Computed values

[GGA-PBEsol] HCdOCl in P63mc, no. 186, (11-20) surface plane, 5.5 Å thick film: E_surf = 0.44 J/m²
[vdW-DF] AlCu in R-3m, (11-20) surface, 4.2 Å film: E_surf = 1.18 J/m²